Calculated properties

cubic indium oxide, O-Sn pair (Oᵢ–Sn(In)), in its lowest form at each charge by DD-r2SCAN (remark: not checked against measurements) -> charge-state -1 relaxation volume, Fermi level pinned to the valence band edge 5.4 Å^3, trace of the relaxation volume tensor for q = -1, EF at the CBM -0.3 Å^3, minimum dE_f/dε over defect orientations for biaxial tensile strain in the (001) plane, q = -1, EF at the VBM -68 meV/%, maximum dE_f/dε over defect orientations for biaxial tensile strain in the (001) plane, q = -1, EF at the VBM -56 meV/%, lowest slope of formation energy vs. tensile strain among defect orientations, uniaxial stress along [110], charge -1, Fermi level at the valence band maximum -59 meV/%, maximum strain derivative of the defect formation energy over orientations, uniaxial tension along [110], charge state -1, Fermi level at the VBM 20 meV/%
HNMe2 adsorbed on bare diamond(100), with symmetric dimers (2×1), coverage 0.99 per nm², intact by r2SCAN+rVV10 (remark: this method missed its lab check; electrons probably enter the slab's conduction band, so it's sensitive to the cell and method) -> adsorption energy E_ads (negative = exothermic) -1.08 eV
iridium monosilicide (Pnma), Ga on the Ir site (Ga(Ir)), rich limits set by the pure elements or spontaneous vacancies, ignoring other compounds by PBEsol on r2SCAN geometries (remark: not checked against measurements) -> solution energy of Ga under Ir-rich conditions, relative to bulk Ga 1.24 eV, solution energy of Ga under Si-rich conditions, relative to bulk Ga -0.22 eV
a free-standing (100) film of 6 cation layers cut from polar orthorhombic (Pca21) HfO2, polar axis c, 1×2 cell, bare, doped with 2 Sc for Hf and 1 O vacancy per 51 Å² cell, dopants in the outermost cation layer by PBEsol on r2SCAN+rVV10 geometries (remark: the same calculation in r2SCAN+rVV10 missed its lab check; the doped film is only metastable with the dopants in the middle; includes a rearrangement of a face with the dopants in the middle) -> segregation energy relative to the film centre, negative if favourable -0.653 eV per Sc
amorphous In-Ga-Zn oxide (In:Ga:Zn = 1:1:4), H on metal at an O vacancy holding one H (charge +1) by HSE06 on r2SCAN geometries (remark: such values missed their lab check, which had only other elements; a learned potential made the glass; some sites include a lasting rearrangement of the glass) -> mean abs(C_Q) for ²H over 18 sites 0.054 MHz, minimum magnitude of the ²H quadrupolar coupling constant C_Q over 18 sites 0.037 MHz, max abs(C_Q) for ²H over 18 sites 0.098 MHz, standard deviation (1σ) of the magnitude of the ²H quadrupolar coupling constant C_Q over 18 sites 0.017 MHz, ²H NQCC magnitude abs(C_Q), averaged over the 6 sites where it is bonded to 1 Ga and 1 Zn 0.065 MHz, mean absolute value of C_Q(H-2) over the 3 sites bonded to 2 Zn 0.048 MHz
AlCl₃ on Al/Ni-terminated NiAl(110) in the presence of preadsorbed CH₂CHCH₂ (3.2 × 10¹⁴ cm⁻²), 0.94 nm² cell by rev-vdW-DF2 -> shortest Al–Ni bond length between adsorbate and surface 2.38 Å, shortest Al_ads–Al_surf distance 3.10 Å, shortest Cl–Ni bond length between adsorbate and surface 2.56 Å, maximum Al-Cl bond length within the adsorbate 2.26 Å
regular Si–O bond near the m-HfO₂(001)/a-SiO₂ interface, 0.6 Å into the amorphous SiO2 from interface 1, total charge 0, reaction: Si-O + HF → Si-F + H-O by r²SCAN (remark: one path at one site in one model; the bonds that change differ from those named; an end point may not be fully relaxed; the path dips below its end; not checked against measurements) -> formation energy of the final state from the neutral site and gas-phase HF 0.19 eV
Al(CH3)2Cl adsorbed on Al-terminated RuAl(100) precovered with 13.0 F per nm², 1.07 nm² cell by optB88-vdW//rev-vdW-DF2 (remark: the same calculation in rev-vdW-DF2 missed its lab check on clean surfaces; the surface itself rearranges; the layer rearranges into a higher form than its reference, and a lower one may exist; an adsorbed state may be short-lived) -> E_ads (negative if bound) -1.67 eV
thermal Cu ALD on Cu(111) with Cu(hfac)2 as the precursor and NH₃ as the co-reactant, doses: 10 Pa for 2 s then 100 Pa for 10 s, with 5 s purges, hfac: hexafluoroacetylacetonate by a mean-field microkinetic model on r2SCAN+rVV10//rev-vdW-DF2 (worse than guessing on published processes) (remark: this model missed its lab check; the precursor already loosens a ligand as it lands; the model has no sink for the precursor's carbon, so any that stays limits growth; saturation is unsure, as dense layers rebuild the surface; no growth of Cu, with solid C favoured; that may be false, as this functional puts deposition too far uphill) -> net growth per cycle (GPC) of Cu at 100 °C 0.00 atoms/nm², net growth per cycle (GPC) of Cu at 200 °C 0.00 atoms/nm², net growth per cycle (GPC) of Cu at 300 °C 0.00 atoms/nm², net growth per cycle (GPC) of Cu at 400 °C 0.00 atoms/nm²
wurtzite GaN (P63mc), Al on Ga's site next to Be on Ga's site, charge 0, spin 1/2, about Cs symmetry, nucleus: N with 1 Al at 1.89 Å and 2 Ga at 1.94 Å, with the most spin by DD-PBE0 on HSE06 geometries -> isotropic part of the nitrogen-14 hyperfine tensor 25.4 MHz, nitrogen-14 anisotropic hyperfine parameter (A∥ − a)/2 35.4 MHz, ¹⁴N quadrupole coupling constant e²qQ/h 4.65 MHz, Voronoi atomic spin population ρ 0.767 electrons
TiF₃ on Si/Ti-terminated Ti₅Si₃(0001) by detailed balance with unit sticking on r2SCAN+rVV10//rev-vdW-DF2 (remark: the same calculation in rev-vdW-DF2 missed its lab check on binding energies; run without spin, with rev-vdW-DF2's change with spin added; the program warned about an electronic state) -> desorption rate constant at 200 °C, log10(k/s⁻¹) -21.4, desorption rate constant at 300 °C, log10(k/s⁻¹) -14.5, desorption rate constant at 400 °C, log10(k/s⁻¹) -9.7
pristine GaAs(110), etch step (*As)2(*AsH)GaBr → the surface without it + GaBr(g) (GaBr leaving; once the site has reacted with 1 HBr), 1.35 nm² cell by RPBE//r2SCAN+rVV10 (remark: not checked against measurements; a spin crossing wasn't calculated; a structure isn't fully relaxed; it's only for a move to another site; the saddle may be that of another motion) -> activation energy barrier 2.10 eV, transition-state energy relative to the adsorbed products 1.11 eV
zero-bias MIM junction of FE Hf₀.₅Zr₀.₅O₂(001) (Pca2_1) with W(110) on both sides, 8 cation planes thick, ordered alloy, bcc W strained to fit the film, abrupt single-domain model, polarization counted from cubic fluorite, polarized from bottom to top, with one added O atom in the top electrode, one per 79 Å², neutral cell by LDA on r2SCAN+rVV10 geometries (remark: not checked against measurements) -> E_f of the added O vs. O₂ at 0 K (uncorrected) -2.05 eV
cobalt substituting for Sc at the Σ11 (113)[11̄0] symmetric tilt grain boundary in L1₂ Al₃Sc, 1.81 solute atoms per nm² by PBEsol + Landauer transport (remark: the same calculation in r2SCAN missed its lab check on pure metals' clean boundaries; the functionals differ widely on the added resistance; what a magnetic solute adds depends strongly on the functional; the functionals differ on the solute's moment; may not be converged; its magnetic state is unsure) -> AR_↑ 3.63 fΩ m², spin-down areal resistance 3.63 fΩ m²
amorphous mixed oxide of indium, gallium and zinc in the atomic proportions 3:2:1, O atom (bonded to 1 In and 2 Ga; 3.05 Å from the defect) at an O vacancy (charge +2; the missing O was bonded to 2 In, 1 Ga and 1 Zn; nearest metals In at 2.5 Å, Zn at 2.5 Å, In at 2.6 Å, Ga at 3.1 Å and Ga at 3.1 Å) by r²SCAN (remark: not checked against measurements; a learned potential made the glass; without the cell's charged background, about 0.2 eV higher per unit of positive charge; with the core hole its sign may differ) -> O 1s binding energy shift without final-state effects, relative to the O average in the defect-free film -0.38 eV, initial-state ΔBE(O 1s) vs. the same atom without the defect -0.27 eV
Si (001) (2×1 phase, H-capped elsewhere), band of the symmetric Ge-Si stretch of Si bonded to two Cl and two Ge (mixed with the symmetric Si-Cl stretch of Cl bonded to Si; one mode per cell) at the reacting site after the step SiCl2(g) → SiCl2* (at the two atoms of one dimer (bare Ge and bare Ge)), 2.4 nm² cell by rev-vdW-DF2 (remark: not checked against measurements; the product may have lower forms; less sure, as it couples to atoms that were held) -> out-of-plane IR intensity per cell 2.4 km/mol